Formula, Space group, System, Theory, Result
CaGe, Cmcm, -, OFR2, DOS near EF (about ±0.2 eV) 0.410 states/eV per atom
CaAl2Ge2, P-3m1, -, WC, DOS near EF (about ±0.2 eV) 0.116 states/eV per atom
AlPtSr, P-62m, -, rSCAN, DOS near EF (about ±0.2 eV) 0.448 states/eV per atom
Er2BiTe, R-3m, -, WC, DOS near EF (about ±0.2 eV) 9.107 states/eV per atom; average Fermi velocity 0.188 10⁵ m/s; spin polarisation near the Fermi level -98.71 %; maximum site-projected spin moment 2.429 μ_B
Ag2Cu3Al2, C2/m, -, r2SCAN+SOC, DOS near EF (about ±0.2 eV) 0.248 states/eV per atom
hcp gold, P6_3/mmc, -, r²SCAN, DOS near EF (about ±0.2 eV) 0.284 states/eV per atom; average Fermi velocity 13.40 10⁵ m/s
Au3RhV4, I4/mmm, on the lattice of Ta4RhAu3, AM05, DOS near EF (about ±0.2 eV) 1.140 states/eV per atom; maximum site-projected spin moment 0.000 μ_B
SnGaCu, F-43m, -, GGA-PBEsol, DOS near EF (about ±0.2 eV) 0.359 states/eV per atom; average Fermi velocity 11.65 10⁵ m/s; shear modulus (VRH average) 22.23 GPa; VRH Young's modulus 61.00 GPa; elastic stiffness constant C11 111.4 GPa; elastic stiffness constant C12 63.47 GPa
Mo4W5, I4/mmm, -, LDA, DOS near EF (about ±0.2 eV) 0.527 states/eV per atom
ScTiN, P3m1, on the lattice of ScZrN, GGA-PBEsol, DOS near EF (about ±0.2 eV) 0.837 states/eV per atom; average Fermi velocity 2.280 10⁵ m/s; free-carrier plasma energy averaged over all directions 2.910 eV; in-plane Drude plasma frequency 3.057 eV; c-axis unscreened plasma energy 2.592 eV; ⟨ρλ⟩ (orientational average) 16.61 10⁻¹⁶ Ω m²
AlAgZr, P-6m2, +0.75% uniaxial strain along [0001], GGA-PBEsol, "DOS near EF (about ±0.2 eV) 0.693 states/eV per atom; average Fermi velocity 3.596 10⁵ m/s; ΔE vs. the undeformed cell 0.046 meV per atom; σ (uniaxial, tension positive) 0.588 GPa"
Ni2ZrLaGe2, P-3m1, -, GGA-PBEsol, DOS near EF (about ±0.2 eV) 0.593 states/eV per atom; shear modulus (VRH average) 61.55 GPa; VRH Young's modulus 157.5 GPa; elastic stiffness constant C11 227.9 GPa; elastic stiffness constant C12 81.11 GPa; elastic stiffness constant C13 77.21 GPa
Ga3NiSc2, P3m1, -, LDA, DOS near EF (about ±0.2 eV) 0.624 states/eV per atom
NiPtGe2Si2, R-3m, +2.4% uniaxial strain along [0001], HISS, "DOS near EF (about ±0.2 eV) 0.251 states/eV per atom; ΔE vs. the undeformed cell 2.337 meV per atom; σ (uniaxial, tension positive) 1.236 GPa"
ZnPd2Cu, Fm-3m, -0.8% biaxial strain in the (110) plane, r²SCAN, "DOS near EF (about ±0.2 eV) 0.160 states/eV per atom; average Fermi velocity 10.21 10⁵ m/s; ΔE vs. the undeformed cell 1.601 meV per atom; average in-plane normal stress (+ tensile, − compressive) -2.446 GPa"
AlGa2N2Sb, P3m1, -, OFR2, DOS near EF (about ±0.2 eV) 0.194 states/eV per atom
PtTiS2Se2, P-3m1, at 3 GPa, BEEF-vdW, DOS near EF (about ±0.2 eV) 0.206 states/eV per atom
MoTi2, I4/mmm, -, GGA-PBEsol, DOS near EF (about ±0.2 eV) 1.639 states/eV per atom; average Fermi velocity 2.633 10⁵ m/s; free-carrier plasma energy averaged over all directions 5.111 eV; in-plane Drude plasma frequency 5.687 eV; c-axis unscreened plasma energy 3.698 eV; ⟨ρλ⟩ (orientational average) 6.196 10⁻¹⁶ Ω m²
PdPtFe2, P4/mmm, -, r2SCAN+SOC, DOS near EF (about ±0.2 eV) 0.626 states/eV per atom; maximum site-projected spin moment 3.231 μ_B; largest single-atom μ_orb (magnitude) 0.092 μ_B
Re4ZrHf, F-43m, -, optB88-vdW, DOS near EF (about ±0.2 eV) 1.106 states/eV per atom
La3C, R-3m, on the lattice of Y3C, OFR2, DOS near EF (about ±0.2 eV) 1.164 states/eV per atom; average Fermi velocity 2.817 10⁵ m/s
Sn2AsI, R-3m, -, r²SCAN, DOS near EF (about ±0.2 eV) 0.092 states/eV per atom
Pt2Nb, Immm, +1% uniaxial strain along [010], WC, DOS near EF (about ±0.2 eV) 0.543 states/eV per atom; average Fermi velocity 6.216 10⁵ m/s
ZnCoRuHf, F-43m, on the lattice of HfRuCoAl, GGA-PBEsol, DOS near EF (about ±0.2 eV) 1.016 states/eV per atom; average Fermi velocity 2.758 10⁵ m/s; maximum site-projected spin moment 0.000 μ_B; free-carrier plasma energy averaged over all directions 4.253 eV; ⟨ρλ⟩ (orientational average) 9.289 10⁻¹⁶ Ω m²
Ga2ZnAu3, P4/mmm, on the lattice of Ir3ZnGa2, N12, DOS near EF (about ±0.2 eV) 0.207 states/eV per atom
TiNiSi4, P4/mmm, "+1.6% biaxial strain in the (100) plane, other dimensions held", r²SCAN, "DOS near EF (about ±0.2 eV) 0.360 states/eV per atom; free-carrier plasma energy averaged over all directions 3.924 eV; ⟨ρλ⟩ (orientational average) 16.52 10⁻¹⁶ Ω m²; ΔE vs. the undeformed cell 8.326 meV per atom; average in-plane normal stress (+ tensile, − compressive) 5.511 GPa"
Ru2Nb2CN, Pm, -, r2SCAN+SOC, DOS near EF (about ±0.2 eV) 0.549 states/eV per atom
PbSi7, Cmm2, -, GGA-PBEsol, DOS near EF (about ±0.2 eV) 0.119 states/eV per atom
GaCuAu4, Cmmm, -, LDA, DOS near EF (about ±0.2 eV) 0.336 states/eV per atom
Al3CoTi2, R-3m, at 8 GPa, r²SCAN, DOS near EF (about ±0.2 eV) 0.806 states/eV per atom
AgAuZrMg, F-43m, -, LDA, DOS near EF (about ±0.2 eV) 0.438 states/eV per atom; average Fermi velocity 5.070 10⁵ m/s
Pt2PdSb2, R-3m, -1% uniaxial strain along [1-100], r2SCAN+SOC, DOS near EF (about ±0.2 eV) 0.366 states/eV per atom